r2SCAN + SOC predicts that SrZnSn(PO$_4$)$_2$ [No. 2] has a valence-band spin splitting of 0.00 meV, a spin-splitting coefficient α$_{VB}$ of 0.00 eV Å, a spin splitting Δ$_{CB}$ of 0.00 meV and a spin-splitting coefficient α for conduction electrons of 0.00 eV Å.
r²SCAN predicts that Ba$_2$AuZn [No. 38] has a plasma frequency of 3.26 eV, a square root of the mean-square Fermi velocity of 4.15 ×10⁵ m/s, a figure of merit ρ$_{0λ}$ of 20.7 ×10⁻¹⁶ Ω m², a ħω_p,min of 2.54 eV, a highest plasma frequency ω$_p$ in any direction of 3.84 eV and a product of resistivity and electron mean free path along the most favourable axis of 15.6 ×10⁻¹⁶ Ω m².
r²SCAN predicts that EuYTl$_2$ [No. 123] has a volume per atom of 29.0 Å³/atom.
r²SCAN gives Sr$_3$Ag$_4$Si$_4$ [No. 71] a plasma frequency of 4.05 eV, a square root of the mean-square Fermi velocity of 5.91 ×10⁵ m/s, a figure of merit ρ$_{0λ}$ of 18.5 ×10⁻¹⁶ Ω m², a ħω_p,min of 3.80 eV, a highest plasma frequency ω$_p$ in any direction of 4.36 eV and a product of resistivity and electron mean free path along the most favourable axis of 16.5 ×10⁻¹⁶ Ω m².